Computed values

FeCo3Ge [Cmcm], at 4 GPa
functional: r²SCAN
density of states within about 0.2 eV of the Fermi energy: 0.527 states/eV per atom
spin polarization around the Fermi energy: -37.46 %
largest local magnetic moment (spin contribution): 3.026 μ_B

Li2AlGaTe4 [Pc]
functional: PET-OMat-S (machine-learned potential)
G_Hill: 13.62 GPa
polycrystalline Young's modulus (Hill): 35.05 GPa
Poisson's ratio νH in the Hill approximation: 0.286
aggregate compressional wave velocity VP: 3.292 km s⁻¹
isotropic aggregate VS: 1.801 km s⁻¹
elastic-constant Debye temperature TD: 191.0 K

TiPt2CoGe2 [P-6m2]
functional: GGA-PBEsol
ΔEf: -0.28 eV per atom

NbRu3 [I4/mmm]
functional: r²SCAN
density of states within about 0.2 eV of the Fermi energy: 1.010 states/eV per atom
average vF: 4.614 10⁵ m/s

Mg2BeCd3Te6 [P3m1], -0.5% biaxial strain in the (0001) plane
functional: PET-MAD-S 1.6 (machine-learned potential)
elastic strain energy: 0.352 meV atom⁻¹
average in-plane stress (σxx + σyy)/2 (tensile > 0): -0.347 GPa

VSnS3Se [Pm]
functional: EV93
magnetic moment: 0.16 μ_B/atom

HfSSe [P6_3mc]
functional: optB88-vdW
remark: doubtful: the gap is so narrow that the bands may be crossed or inverted
calculated band gap: 0.10 eV

COSe [R3m]
functional: HSE06+D3
volumetric mass density: 2.312 g/cm3
mean NN distance: 1.340 Å
a: 6.642 Å
lattice constant c: 6.032 Å
mean first-shell distance ⟨R⟩ for the Se site: 1.702 Å

Y4AsN2Se [P2/m]
functional: GGA-PBEsol
ΔEf: -1.69 eV per atom

YCu3P2 [P-3m1]
functional: r²SCAN-L
ΔEf: -0.59 eV per atom

BeAg2SiS4 [C2], ordered, space group C2
functional: PET-OMAD-S (machine-learned potential)
cell volume per atom: 18.8 Å³/atom

NbCrN [P4/nmm], -0.8% (100) biaxial strain
functional: PET-OMat-S (machine-learned potential)
elastic strain energy: 1.790 meV atom⁻¹
average in-plane stress (σxx + σyy)/2 (tensile > 0): -3.405 GPa

Rb3O4F [I4/mmm]
functional: SevenNet-0 (machine-learned potential)
bulk modulus B: 19 GPa

Mg4CdSnS6 [P2/m], lattice fixed to that of Mg4CdZnS6
functional: r²SCAN
hole effective mass (harmonic mean over directions): 0.543 m_0

RuCo2Pt4Ni [P2/m]
functional: PET-OMat-S (machine-learned potential)
cell volume per atom: 13.8 Å³/atom

Ca3YNP2 [Immm]
functional: GW (G0W0 from HSE06)
calculated band gap: 1.71 eV

Pt3Hg5 [Cmmm]
functional: r²SCAN
remark: doubtful
ΔEf: 0.11 eV per atom

Mg2AgAlS4 [I-4]
functional: HSE
volumetric mass density: 2.942 g/cm3
mean NN distance: 2.348 Å

LaFCl2 [R3m]
functional: HSE06+D3
a: 4.160 Å
lattice constant c: 19.61 Å
volumetric mass density: 3.878 g/cm3
mean NN distance: 2.692 Å
shortest La nearest-neighbour distance: 2.402 Å
longest La–neighbour distance in the first coordination sphere: 2.402 Å

InAlO3 [Pm-3m]
functional: GGA-PBEsol
calculated band gap: 0.00 eV

Y3La3Ta2O14 [C2]
functional: MACE-MPA-0 (machine-learned potential)
cell volume per atom: 14.6 Å³/atom

In2B2P3Sb [R3m]
functional: PET-MAD-S 1.6 (machine-learned potential)
bulk modulus B: 82 GPa

CaCdSn [P63/mmc]
functional: HSE
calculated band gap: 0.00 eV

KUCuS3 [Cmcm]
functional: GGA-PBEsol
longest Cu–neighbour distance in the first coordination sphere: 2.344 Å

Sb2STe2 [C2/m]
functional: rev-vdW-DF2
ΔEf: 0.01 eV per atom

Ba2Ni2Pd2Sb3 [I-4m2]
functional: MS2
density of states within about 0.2 eV of the Fermi energy: 0.556 states/eV per atom

CBrN [P4/nmm]
functional: HSE06+D3
electron effective mass m*: 0.68 m_0

AgInS [Ima2], on the lattice of AgAuS
functional: rev-vdW-DF2
density of states within about 0.4 eV of the Fermi energy: 0.329 states/eV per atom

Ag4IrCu3 [C2/m]
functional: SevenNet-0 (machine-learned potential)
ΔEf: 0.22 eV per atom

V3Ag [Pm-3m], at 2.5 GPa
functional: PBEsol+SOC
density of states within about 0.2 eV of the Fermi energy: 1.662 states/eV per atom
average vF: 2.375 10⁵ m/s

Bi2CN2O2 [P-3m1]
functional: r²SCAN
ΔEf: -0.56 eV per atom

Cs4IrS4 [C2/m]
functional: revPBE0
remark: not the ground state
magnetic moment: 0.33 μ_B/atom